Compound, System, Functional, Remark, Result
amorphous Al2O3 with 7.2 OH/nm², "MoO2Cl2 adsorbed on a full inhibitor layer of pinacolborane (bound by HBpin + H* → BC6H12O2* + H2; 2.7 per nm²), in-plane cell area 1.11 nm²", transition-state theory on ωB97M-V//r2SCAN+rVV10, not checked against measurements; one patch of a glass that a learned potential made; the slab has a lower form; with estimated vibrations, kB T² d ln k_des/dT for molecular desorption at 400 °C 0.52 eV; log10 of the first-order rate constant for molecular desorption in s⁻¹ at 250 °C 11.4; log10 of the first-order rate constant for molecular desorption in s⁻¹ at 400 °C 12.5; log10 of the first-order rate constant for molecular desorption in s⁻¹ at 550 °C 13.2
"La2O3(0001) (hexagonal, hydroxylated, 10.0 OH/nm²)", "tetrakis(dimethylamido)hafnium adsorbed on a full inhibitor layer of aniline (bound by aniline + OH* → C6H6N* + H2O; 3.3 per nm²), in-plane cell area 1.20 nm²", transition-state theory on optB88-vdW//r2SCAN+rVV10, "not checked against measurements; the slab has a lower form; the surface has many forms, and lower ones may exist; with estimated vibrations", kB T² d ln k_des/dT for molecular desorption at 250 °C 0.91 eV; log10 of the first-order rate constant for molecular desorption in s⁻¹ at 150 °C 8.3; log10 of the first-order rate constant for molecular desorption in s⁻¹ at 250 °C 10.4; log10 of the first-order rate constant for molecular desorption in s⁻¹ at 350 °C 11.7
"amorphous Si3N4, surface groups: 4.3 NH2/nm² + 4.3 NH/nm²", "HfCl4 adsorbed on a full inhibitor layer of phenol (bound by phenol → C6H5O* + H*; 1.7 per nm²), in-plane cell area 1.16 nm²", transition-state theory on r2SCAN+rVV10, not checked against measurements; one patch of a glass that a learned potential made; the slab has a lower form; with estimated vibrations, kB T² d ln k_des/dT for molecular desorption at 250 °C 1.96 eV; log10(A_des / s⁻¹) for molecular desorption at 250 °C 18.8; log10 of the first-order rate constant for molecular desorption in s⁻¹ at 150 °C -4.6; log10 of the first-order rate constant for molecular desorption in s⁻¹ at 250 °C -0.1; log10 of the first-order rate constant for molecular desorption in s⁻¹ at 350 °C 2.9
pristine (100) surface of TiN, "tris(methylcyclopentadienyl)yttrium adsorbed on a full inhibitor layer of butanethiol (bound by BuSH → C4H9S* + ½ H2; 5.6 per nm²), less one molecule per cell,, in-plane cell area 1.78 nm²", transition-state theory on optB88-vdW//r2SCAN+rVV10, not checked against measurements; its electronic state is in doubt; the reference layer relaxed to a lower form; with estimated vibrations, kB T² d ln k_des/dT for molecular desorption at 250 °C 0.78 eV; log10 of the first-order rate constant for molecular desorption in s⁻¹ at 150 °C 8.9; log10 of the first-order rate constant for molecular desorption in s⁻¹ at 250 °C 10.7; log10 of the first-order rate constant for molecular desorption in s⁻¹ at 350 °C 11.9